Computed values

Crystal  Symmetry  lab value  Functional  Result
trigonal LuY₃ZrIn₃  P3̄1m  -  r²SCAN  crystal density 6.65 g/cc; energy relative to competing phases 41 meV atom⁻¹; E_coh 4.18 eV atom⁻¹; density of states at the Fermi energy 0.87 per eV per atom
trigonal CaMg₂F₆  P3̄1m  -  r²SCAN  crystal density 3.00 g/cc; energy relative to competing phases 25 meV atom⁻¹; E_coh 5.14 eV atom⁻¹
cubic Li₂AlGe  F4̄3m  -  r²SCAN  crystal density 2.94 g/cc; energy relative to competing phases 226 meV atom⁻¹; E_coh 2.78 eV atom⁻¹; density of states at the Fermi energy 0.58 per eV per atom
cubic In₃Pb  Pm3̄m  -  r²SCAN  crystal density 8.27 g/cc; E_coh 2.48 eV atom⁻¹; density of states at the Fermi energy 0.45 per eV per atom
monoclinic Ba₂VN₃  Cc  -  r²SCAN+rVV10  crystal density 5.63 g/cc; E_coh 5.17 eV atom⁻¹
antifluorite dilithium selenide  -  density = 2.91 g/cm³, cohesive energy = 3.34 eV per atom (heats of formation)  r²SCAN+rVV10  crystal density 2.91 g/cc; energy relative to competing phases -329 meV atom⁻¹; E_coh 3.40 eV atom⁻¹
ThZr(CN2)N2  Pm  -  r²SCAN  crystal density 5.47 g/cc; energy relative to competing phases 31 meV atom⁻¹; E_coh 6.76 eV atom⁻¹
monoclinic vanadia  C2/m  V2O5 (Pmmn): cohesive energy = 5.56 eV per atom; V2O5 (rhombic, Pmmn): density = 3.357 g/cm³ (291 K)  r²SCAN+rVV10  crystal density 3.46 g/cc; energy relative to competing phases 35 meV atom⁻¹; E_coh 5.90 eV atom⁻¹
trigonal Sc₂Ta₄O₂Se₁₁  P3̄m1  -  r²SCAN+rVV10  crystal density 7.52 g/cc; energy relative to competing phases 173 meV atom⁻¹; E_coh 5.38 eV atom⁻¹; density of states at the Fermi energy 0.26 per eV per atom
tetragonal ThAuPo  P4/nmm  -  r²SCAN  crystal density 12.11 g/cc; energy relative to competing phases 59 meV atom⁻¹; E_coh 4.71 eV atom⁻¹; density of states at the Fermi energy 0.79 per eV per atom
β-LuAlB₄  -  -  r²SCAN  crystal density 6.95 g/cc; energy relative to competing phases -39 meV atom⁻¹; E_coh 5.98 eV atom⁻¹; density of states at the Fermi energy 0.11 per eV per atom
rhombohedral Pb₃ZrO₆  R3  -  r²SCAN  crystal density 9.05 g/cc; energy relative to competing phases 58 meV atom⁻¹; E_coh 5.00 eV atom⁻¹